Calculated properties

K3Na2OsO6 [C2/m] by r²SCAN => V/N 14 Å3/atom
Ba8NiIn2 [C2/m] by r²SCAN => In 5p PDOS per atom integrated over occupied states 3.3, E_F-referenced center of mass of the occupied In 5p partial DOS -0.79 eV